First-principles data

When Li2SbVO6 (R-3) is calculated with r²SCAN+rVV10, the electron band mass is 1.36 mₑ.

When Li2TaNbS6 (R-3) is calculated with SevenNet-l3i5 (machine-learned potential), the volume is 19.1 Å³/atom.

When Pt2NiIn (C2/m) is calculated with DFT (LDA), the E_form is -0.22 eV per atom.

We ran DFT (r2SCAN) on GaSc5N6 (Amm2) and found that its mh* (harmonic average over directions) is 0.382 mₑ.

When L11 CuPt is calculated with DFT-PBE, the ρ is 15.34 g cm⁻³, the mean NN distance is 2.676 Å, the lattice constant a is 2.735 Å, the lattice constant c is 12.96 Å and the Cu-site bond length averaged over the 12 nearest neighbours is 2.706 Å. In the lab, it shows a = 2.7, c = 12.9 Å (L1_1 (rhombohedral, ordered)). In the lab, CuPt (hongshiite, R-3m) shows a density of 15.75 g/cm³.

We ran DFT-PBEsol on ZrGeO4 (I-4m2) (under an applied pressure of 2 GPa) and found that its lowest Γ-point phonon frequency excluding acoustic modes (imaginary reported as negative) is 156.2 1/cm, its average electronic part of the relative permittivity is 4.399, its mean long-wavelength refractive index is 2.097 and its birefringence n∥ − n⊥ relative to the optic axis is 0.021.

When Cs3CrF7 (P4/mbm) is calculated with DFT (r2SCAN), the largest local magnetic moment (spin contribution) is 1.960 μ_B.

We ran rev-vdW-DF2 on MoSeTe (Pm) ((001) plane strained biaxially by -0.8%) (remark: doubtful) and found that its electron band mass is 0.53 mₑ.

We ran optB88-vdW on Cd4HgS5 (Imm2) and found that its calculated minimum direct band gap is 0.647 eV.

When CdSiAsCl (P3m1) is calculated with PET-OMAD-S (machine-learned potential) (remark: doubtful: it includes the strain energy of another functional's geometry), the E_form is 0.01 eV per atom.

We ran SevenNet-0 (machine-learned potential) on Nd2ZnO4 (I4/mmm) and found that its elastic stiffness coefficient c44 is 28.46 GPa, its Poisson's ratio from the Hill-averaged bulk and shear moduli is 0.328, its longitudinal wave velocity of the polycrystalline aggregate is 5.299 km s⁻¹, its polycrystalline transverse sound velocity is 2.682 km s⁻¹ and its Debye temperature from elastic wave velocities is 369.6 K.

We ran hybrid DFT (HSE06) on B3PAsSb (Cm) and found that its calculated energy gap is 1.27 eV.